When B2 MnPd (Pm-3m) (-2% biaxial strain in the (111) plane) is calculated with DFT (PBEsol) (remark: not the ground state; doubtful), the mean Fermi speed is 4.800 10⁵ m/s.

We ran AM05 on Pb$_{3}$STe$_{4}$Zn$_{2}$ (R3m) (remark: doubtful: it includes the strain energy of another functional's geometry) and found that its ΔE$_{f}$ is -0.24 eV/atom.

When Al$_{8}$As$_{5}$PSb$_{2}$ (R3m) (+1% (11$\bar{2}$0) biaxial strain) is calculated with DFT (r2SCAN), the V/N is 24.5 A^3/atom.

When GaO$_{3}$Sb (Pm$\bar{3}$m) is calculated with mBEEF, the ΔE$_{f}$ is -1.22 eV/atom.